Calculated properties

compound  space group  system  functional  remark  result
titanite-type CaGe2O5  C2/c  Si substituting for Ge (6-fold site), 1 in 8  DD-PBE0  -  computed largest energy gap near the Fermi level 5.798 eV; computed electronic gap between occupied and empty levels 5.798 eV
Sb2SeTe2  P2/m  -  r²SCAN+D3(BJ)  -  direction-averaged hole mass mh (harmonic mean) 0.175 mₑ; VRH shear modulus G 17.43 GPa; polycrystalline Young's modulus (Hill) 43.23 GPa; VRH Poisson's ratio 0.240
CaPtAs  P-6m2  Sr substituting for Ca, 12.5% Sr  DFT-r2SCAN  doubtful: the k-mesh, or the interpolation on it, may be too coarse  unit cell dimension a 4.214 angstrom; lattice parameter c 4.255 angstrom; average distance from the dopant site to its 12 nearest neighbors 3.261 angstrom; relative change in volume per atom 2.011 %
LaNi2In(11-20) slab  #194  11.0 Å thin film  GAM  -  workfunction 3.30 eV
KNaCd2Sb2(11-20) slab  #164  9.6 Å thin film  DFT (LDA)  -  computed band gap 0.52 eV
WCo2Pt  #119  -  SevenNet-l3i5 (machine-learned potential)  -  bulk modulus B 275 GPa
Cu3SbTe4  I-42m  Ag substituting for Cu (site 2 of 2), 1 in 12  MS1  -  electronic density of states near the Fermi level (within about 0.4 eV) 0.375 states/eV per atom
Zr2PtSi2  #127  gold-for-platinum substitution, 1 in every 6 substituted  DFT-HSE06  -  electronic density of states near the Fermi level (within about 0.4 eV) 0.311 states/eV per atom